First-principles data

Formula, Symmetry, Case, Method, Remark, Result
C, Fd-3m, "Mg on C's site next to S on C's site, charge -2, atom: S with 4 C at 1.75 to 1.94 Å and 1 Mg at 2.18 Å, part of the defect", HSE06 ΔSCF on r²SCAN geometries, "such values missed their lab check, which had only other elements; one k-point can split like atoms by about 0.3 eV", core-level S 2p binding-energy shift (relative to S on C's site at charge +2) -7.46 eV
zinc-blende ZnS, F-43m, "vacancy of Zn next to a vacancy of Zn, charge -2, atom: S with 1 S at 2.13 Å and 2 Zn at 2.38 Å, 1.7 Å from the defect", PBEsol ΔSCF on r²SCAN geometries, "such values missed their lab check, which had only other elements", core-level S 2p binding-energy shift (relative to the perfect crystal) -0.09 eV
4H-silicon carbide, -, "pair made of sulfur incorporated on the carbon sublattice and nitrogen incorporated on the carbon sublattice (S_{C}–N_{C}), 4H polytype, charge +1, on the C site with 4 Si at 1.88 to 1.90 Å and the C site with 4 Si at 1.89 Å, atom: S with 4 Si at 2.16 to 2.48 Å, part of the defect", r²SCAN ΔSCF, "such values missed their lab check, which had only other elements", core-level S 2p binding-energy shift (relative to S on C's site at charge +2) -1.00 eV; initial-state part of the S 2p shift (relative to S on C's site at charge +2) -0.99 eV; final-state (screening) part of the S 2p shift (relative to S on C's site at charge +2) -0.01 eV
monoclinic hafnium dioxide, "P2₁/c, #14", "pair made of sulfur incorporated on the oxygen sublattice and calcium incorporated on the hafnium sublattice (S_{O}–Ca_{Hf}), charge 0, on the O site with 3 Hf at 2.04 to 2.14 Å, atom: S with 1 O at 1.70 Å, 3 Hf at 2.51 to 2.69 Å and 1 Ca at 2.67 Å, part of the defect", HSE06 ΔSCF on r²SCAN geometries, "such values missed their lab check, which had only other elements", core-level S 2p binding-energy shift (relative to S on O's site at charge 0) 2.65 eV